[DFT-r2SCAN] Pr7Pt3 (P63mc): Pr 5d orbital occupancy per atom = 2.2, occupied Pr 5d band center relative to the Fermi level = -1.63 eV, Pt 5d orbital occupancy per atom = 8.9, occupied Pt 5d band center relative to the Fermi level = -3.55 eV
[r²SCAN+U] U2Na5Cl12 (P-1): average net Bader charge per Na atom = 0.89 e, average net Bader charge per U atom = 2.33 e, average net Bader charge per Cl atom = -0.76 e